DFT results

1. fcc neptunium dihydride: vdW-DF2 (remark: not the ground state) DOS within ~0.4 eV of EF 1.216 states/eV per atom, DOS spin polarization near EF 69.17 %, highest spin moment of any atom 3.805 μ_B
2. Ti5Ta (P-62m): HISS DOS within ~0.4 eV of EF 0.891 states/eV per atom
3. CaNi5 (P6/mmm), neutral H_{i} defect, calculated in a cell of 36 atoms: PBEsol DOS within ~0.4 eV of EF 1.377 states/eV per atom, DOS spin polarization near EF -35.50 %, net spin magnetic moment per cell 11.86 μ_B, highest spin moment of any atom 0.480 μ_B
4. Cr23C6 (Fm-3m): MS-B86bl DOS within ~0.4 eV of EF 0.789 states/eV per atom